Calculations on cubic Br3 F1 Na4 (space group Pm-3m) with vdW-DF-cx (remark: doubtful: the cell and its end members may not have kept one structure) yield a ΔH_mix relative to NaF (Fm-3m) and NaBr (Fm-3m) of 128.2 meV atom⁻¹.
With rVV10, we obtain for a sheet of BiI3-type FeCl3 (1 ML) (remark: not the ground state) a cleavage energy E_cl of 0.25 J/m2.
Calculations on the (001) orthorhombic Ba1 C1 O3 surface (space group Pnma) (film thickness 4.4 Å) with DFT (LDA) yield a calculated band gap E_g of 3.67 eV.
Calculations on a sheet of Al3 B1 N4 with HSE06@PBE yield a calculated band gap E_g of 4.13 eV.